DFT-r2SCAN run on beta-N₄Si₃ [P6₃/m], Hf_Si–Oᵢ, charge 0, atom: N with 1 O at 1.49 Å, 2 Si at 1.76 Å and 1 Hf at 2.15 Å, 1.5 Å from the defect finished: QTAIM atomic charge of N in the ground state = -1.43 e, Δq_Bader(N) relative to the pristine bulk = 0.88 e